Computed values

Within PBEsol ΔSCF on r2SCAN+rVV10 geometries, a surface Ta atom (bonded to 6 O; 3.8 Å below the adsorbate-free surface's top heavy atom) beside intact adsorbed HfCl4 on amorphous Ta₂O₅ with a surface OH density of 4.7 nm⁻² (coverage 0.79 per nm²) (remark: its lab check passed, but had no case like this; one small patch, and a learned potential made the glass; the surface is metastable, as it has a lower form; its calibration, in a metal, may not carry over; less sure for a transition metal in a compound) is found to have a Ta 4f7/2 BE (vs. E_vac of the adsorbate-free surface, one-point calibration to experiment) of 30.37 eV.